DFT results

magnesium indium tin oxide MgIn2SnO6 (No. 146), neutral Mg-on-In antisite (Mg_In) (site 2 of 2), 40-atom host supercell, chemical potentials taken from the elemental phases; HSE06 (remark: doubtful: it includes the strain energy of another functional's geometry); formation energy: 0.73 eV